{"compound": "Nb2WMo2S10", "space_group": "Cm", "system": "sheet, 1 layer", "method": "HSE06+D3(BJ)", "E_vac − E_F [eV]": 6.13}
{"compound": "tetragonal TiNb3C2N2 (100)", "space_group": "I4/mmm", "system": "6.6-Å-thick slab", "method": "PBEsol", "E_vac − E_F [eV]": 3.31}
{"compound": "NbRhNi", "space_group": "Amm2", "system": "(010) surface, 7.2 Å film", "method": "HSEsol", "E_vac − E_F [eV]": 4.30}
{"compound": "rhombohedral Pd2Ni2Zn3 (110)", "space_group": "R-3m", "system": "10.5-Å-thick slab", "method": "HSE06", "E_vac − E_F [eV]": 4.01}
{"compound": "orthorhombic HfPdGa2 (100)", "space_group": "Pnma", "system": "16.3-Å-thick slab", "method": "SCAN+rVV10", "E_vac − E_F [eV]": 4.41}
{"compound": "monoclinic AgCu9 (100)", "space_group": "C2/m", "system": "16.2-Å-thick slab", "method": "HSE06", "E_vac − E_F [eV]": 4.09}
{"compound": "ZrNiGe half-Heusler (110)", "system": "10.3-Å-thick slab", "method": "rVV10", "E_vac − E_F [eV]": 4.14}
{"compound": "monoclinic W2Mo2Co (010)", "space_group": "Cm", "system": "9.4-Å-thick slab", "method": "PBEsol", "remark": "doubtful", "E_vac − E_F [eV]": 4.04}
{"compound": "hexagonal La3CSb (10-10)", "space_group": "P63/mmc", "system": "6.0-Å-thick slab", "method": "PBEsol", "E_vac − E_F [eV]": 2.92}
{"compound": "tetragonal BaCa2Mg (110)", "space_group": "P4/mmm", "system": "5.5-Å-thick slab", "method": "MS-PBEl", "E_vac − E_F [eV]": 2.38}
{"compound": "orthorhombic Ti6CoCu5 (010)", "space_group": "Cmm2", "system": "6.5-Å-thick slab", "method": "optPBE-vdW", "E_vac − E_F [eV]": 4.33}
{"compound": "tetragonal PtAg3Zn4 (110)", "space_group": "P4/mmm", "system": "10.2-Å-thick slab", "method": "LDA", "E_vac − E_F [eV]": 4.92}
{"compound": "La6ZnBi2", "space_group": "P-62m", "system": "(10-10) surface, 15.0 Å film", "method": "HISS", "E_vac − E_F [eV]": 2.74}
{"compound": "hexagonal MgLaZn (10-10)", "space_group": "P-62m", "system": "12.7-Å-thick slab", "method": "r2SCAN", "E_vac − E_F [eV]": 2.75}
{"compound": "tetragonal Sr2Pd (101)", "space_group": "I4/mcm", "system": "12.7-Å-thick slab", "method": "HSE12s", "E_vac − E_F [eV]": 2.59}
{"compound": "RuPt4Pd", "space_group": "P4/mmm", "system": "(110) surface, 7.7 Å film", "method": "optB88-vdW", "E_vac − E_F [eV]": 5.73}
{"compound": "trigonal Pt2Ni3Sn4 (11-20)", "space_group": "P3m1", "system": "4.2-Å-thick slab", "method": "HSE06", "E_vac − E_F [eV]": 4.49}
{"compound": "Hf2IrSi2", "system": "(100) film, about 8 Å thick (on the ordered crystal's own axes), with Ru for the outermost Ir", "method": "HSE06", "E_vac − E_F [eV]": 4.32}
{"compound": "tetragonal In3Ga2Te5 (110)", "space_group": "I4/mmm", "system": "6.1-Å-thick slab", "method": "r2SCAN", "E_vac − E_F [eV]": 4.47}
{"compound": "Pd3Au4Cu", "space_group": "C2/m", "system": "(010) surface, 8.0 Å film", "method": "HSE06", "E_vac − E_F [eV]": 5.25}
{"compound": "tetragonal TaCu5 (101)", "space_group": "P4/mmm", "system": "7.8-Å-thick slab", "method": "PBEsol", "E_vac − E_F [eV]": 4.60}
{"compound": "monoclinic SrZnSn2 (110)", "space_group": "P21/m", "system": "9.8-Å-thick slab", "method": "r2SCAN+D3(BJ)-ATM", "remark": "doubtful: the cells may differ in a second way, such as a distortion that only some of them made, so their differences needn't come from the stated change", "E_vac − E_F [eV]": 3.63}
{"compound": "tetragonal W2Cr (101)", "space_group": "I4/mmm", "system": "11.6-Å-thick slab", "method": "HSE06", "E_vac − E_F [eV]": 3.68}
{"compound": "Ge4C", "space_group": "C2/m", "system": "(110) surface, 7.2 Å film", "method": "AM05", "E_vac − E_F [eV]": 4.16}
{"compound": "rhombohedral Au2Cu3InSn6 (11-20)", "space_group": "R-3", "system": "11.2-Å-thick slab", "method": "HSE12s", "E_vac − E_F [eV]": 4.29}
{"compound": "MnAsSe4", "system": "neutral Se antisite on the As site in a sheet, 36 atoms per supercell", "method": "r2SCAN", "E_vac − E_F [eV]": 5.51}
{"compound": "cubic LiNbOsSn (110)", "space_group": "F-43m", "system": "11.1-Å-thick slab", "method": "PBEsol", "E_vac − E_F [eV]": 4.19}
{"compound": "NbVRu2", "space_group": "P4/mmm", "system": "(110) surface, 8.2 Å film", "method": "MS-B86bl", "E_vac − E_F [eV]": 4.53}
{"compound": "cubic CuSnSb (110)", "space_group": "F-43m", "system": "11.4-Å-thick slab", "method": "WC", "E_vac − E_F [eV]": 4.36}
{"compound": "orthorhombic Cs2Pt3Te4 (110)", "space_group": "Fmmm", "system": "12.1-Å-thick slab", "method": "HSE06", "E_vac − E_F [eV]": 4.01}
{"compound": "CaZn3Al", "space_group": "I4mm", "system": "(100) surface, 6.2 Å film", "method": "r2SCAN+D3(BJ)", "E_vac − E_F [eV]": 3.73}
{"compound": "HfTiV2O8", "system": "(100) film, about 10 Å thick (on the ordered crystal's own axes), with Se for the outermost O", "method": "HSE06", "remark": "doubtful: the k-mesh, or the interpolation on it, may be too coarse", "E_vac − E_F [eV]": 5.97}